{"formula": "SnSSe", "sg": "P6̄m2", "case": "with the lattice vectors of WSSe", "xc": "PBE+D3(BJ)", "average nearest-neighbor distance ⟨d_NN⟩ [Å]": 2.697, "average Sn-site bond length (6 nearest neighbors) [Å]": 2.697}
{"formula": "CoNi₄Si₁₀", "sg": "Immm", "case": "+2% equibiaxial strain in (010), other strain components zero", "xc": "PBEsol", "average nearest-neighbor distance ⟨d_NN⟩ [Å]": 2.335, "shortest Si–X distance (X in the first shell) [Å]": 2.321, "first-shell Si bond distance (max.) [Å]": 2.715}
{"formula": "HfZr₃O₈", "sg": "P4̄2m", "case": "+2% equibiaxial strain in (001), other strain components zero", "xc": "PBEsol", "average nearest-neighbor distance ⟨d_NN⟩ [Å]": 2.081, "shortest Zr–X distance (X in the first shell) [Å]": 2.092}
{"formula": "HfV3", "sg": "Pmmm", "case": "on the lattice of HfTi3", "xc": "PBE", "average nearest-neighbor distance ⟨d_NN⟩ [Å]": 2.603, "average V-site bond length (12 nearest neighbors) [Å]": 2.951}
{"formula": "Cs₄GaNbBr₁₂", "sg": "R3̄m", "case": "+1% axial strain along [11̄00] at fixed cross-section", "xc": "PBE", "average nearest-neighbor distance ⟨d_NN⟩ [Å]": 2.808, "shortest Ga–X distance (X in the first shell) [Å]": 2.598, "first-shell Ga bond distance (max.) [Å]": 2.603}
{"formula": "InGa5P6", "sg": "P3m1", "case": "+5.4% shear strain between [1-100] and [11-20]", "xc": "r2SCAN", "average nearest-neighbor distance ⟨d_NN⟩ [Å]": 2.370, "shortest In–X distance (X in the first shell) [Å]": 2.469, "first-shell In bond distance (max.) [Å]": 2.552}
{"formula": "MnCuAlSn", "sg": "P4mm", "case": "+3.6% biaxial strain in the (001) plane, other dimensions held", "xc": "PBEsol", "average nearest-neighbor distance ⟨d_NN⟩ [Å]": 2.680, "shortest Al–X distance (X in the first shell) [Å]": 2.604, "first-shell Al bond distance (max.) [Å]": 2.655}
{"formula": "Fe₃CoPt₃Ni₅", "sg": "Pmmm", "case": "[001], [100] shear strain component = +0.75%", "xc": "PBEsol", "average nearest-neighbor distance ⟨d_NN⟩ [Å]": 2.505, "shortest Pt–X distance (X in the first shell) [Å]": 2.551, "first-shell Pt bond distance (max.) [Å]": 2.676}
{"formula": "WMoO₆", "sg": "P2₁/m", "case": "+2% equibiaxial strain in (001), other strain components zero", "xc": "rev-vdW-DF2", "average nearest-neighbor distance ⟨d_NN⟩ [Å]": 1.792, "shortest W–X distance (X in the first shell) [Å]": 1.709, "first-shell W bond distance (max.) [Å]": 2.118}
{"formula": "BaPbTi2O6", "sg": "Pmm2", "case": "on the lattice of BaPbZr2O6", "xc": "PBEsol", "average nearest-neighbor distance ⟨d_NN⟩ [Å]": 2.066, "average Ti-site bond length (6 nearest neighbors) [Å]": 2.101}
{"formula": "GeSi₇", "sg": "Amm2", "case": "+1% axial strain along [001] at fixed cross-section", "xc": "PBEsol", "average nearest-neighbor distance ⟨d_NN⟩ [Å]": 2.367, "shortest Ge–X distance (X in the first shell) [Å]": 2.395, "first-shell Ge bond distance (max.) [Å]": 2.404}
{"formula": "CsPbBr2Cl", "sg": "P4/mmm", "case": "+1.6% biaxial strain in the (100) plane, other dimensions held", "xc": "r2SCAN", "average nearest-neighbor distance ⟨d_NN⟩ [Å]": 3.178, "shortest Cl–X distance (X in the first shell) [Å]": 2.875, "first-shell Cl bond distance (max.) [Å]": 2.875}
{"formula": "PdTaNbTe6", "case": "sheet", "xc": "PBE", "average nearest-neighbor distance ⟨d_NN⟩ [Å]": 2.734, "thickness t measured between outermost atomic centres [Å]": 4.282, "lattice constant a [Å]": 3.591, "b [Å]": 20.23, "average Te-site bond length (3 nearest neighbors) [Å]": 2.810}
{"formula": "HfSeTe", "case": "2D sheet, under an in-plane biaxial strain of +0.75%", "xc": "PBEsol", "average nearest-neighbor distance ⟨d_NN⟩ [Å]": 2.725, "thickness t measured between outermost atomic centres [Å]": 3.310, "shortest Te–X distance (X in the first shell) [Å]": 2.879, "first-shell Te bond distance (max.) [Å]": 2.879}
{"formula": "La3YO6", "sg": "R-3", "case": "-3% biaxial strain in the (0001) plane, other dimensions held", "xc": "PBE", "average nearest-neighbor distance ⟨d_NN⟩ [Å]": 2.279, "shortest O–X distance (X in the first shell) [Å]": 2.238, "first-shell O bond distance (max.) [Å]": 2.482}
{"formula": "Ga₃PSb₂", "sg": "I4̄m2", "case": "with the lattice vectors of Ga₃AsSb₂", "xc": "PBEsol", "average nearest-neighbor distance ⟨d_NN⟩ [Å]": 2.557, "average P-site bond length (4 nearest neighbors) [Å]": 2.474}
{"formula": "BaSrAs₄O₁₂", "sg": "P2/m", "case": "with the lattice vectors of BaSrSb₄O₁₂", "xc": "PBE", "average nearest-neighbor distance ⟨d_NN⟩ [Å]": 2.050, "average As-site bond length (6 nearest neighbors) [Å]": 1.963}
{"formula": "MoTaW2", "sg": "P4/mmm", "case": "on the lattice of TiTaW2", "xc": "PBEsol", "average nearest-neighbor distance ⟨d_NN⟩ [Å]": 2.753, "average Mo-site bond length (8 nearest neighbors) [Å]": 2.753}
{"formula": "ErZn₅", "sg": "P6/mmm", "case": "-1.5% axial strain along [0001] at fixed cross-section", "xc": "PBE", "remark": "doubtful: the cells may be in different spin or electronic states, so their differences needn't come from the stated change", "average nearest-neighbor distance ⟨d_NN⟩ [Å]": 2.676, "shortest Er–X distance (X in the first shell) [Å]": 3.085, "first-shell Er bond distance (max.) [Å]": 3.390}
{"formula": "MnCoPdNi", "sg": "Pmm2", "case": "-3% biaxial strain in the (001) plane, other dimensions held", "xc": "PBE", "average nearest-neighbor distance ⟨d_NN⟩ [Å]": 2.474, "shortest Pd–X distance (X in the first shell) [Å]": 2.572, "first-shell Pd bond distance (max.) [Å]": 2.730}
{"formula": "In₂GaAlN₄", "sg": "Pm", "case": "+2% axial strain along [010] at fixed cross-section", "xc": "r2SCAN", "average nearest-neighbor distance ⟨d_NN⟩ [Å]": 1.975, "shortest Al–X distance (X in the first shell) [Å]": 1.868, "first-shell Al bond distance (max.) [Å]": 2.007}
{"formula": "Ta₂SiGe", "sg": "Pmm2", "case": "+1.5% axial strain along [010] at fixed cross-section", "xc": "PBEsol", "average nearest-neighbor distance ⟨d_NN⟩ [Å]": 2.690, "shortest Ta–X distance (X in the first shell) [Å]": 2.678, "first-shell Ta bond distance (max.) [Å]": 3.175}
{"formula": "Co₂Ni₂Cu", "sg": "R3m", "case": "+1.5% equibiaxial strain in (0001), other strain components zero", "xc": "LDA", "average nearest-neighbor distance ⟨d_NN⟩ [Å]": 2.427, "shortest Cu–X distance (X in the first shell) [Å]": 2.461, "first-shell Cu bond distance (max.) [Å]": 2.497}
{"formula": "In2Ga3Al3N8", "sg": "Pm", "case": "+1.12% shear strain between [001] and [010]", "xc": "PBE", "average nearest-neighbor distance ⟨d_NN⟩ [Å]": 1.947, "shortest In–X distance (X in the first shell) [Å]": 2.085, "first-shell In bond distance (max.) [Å]": 2.208}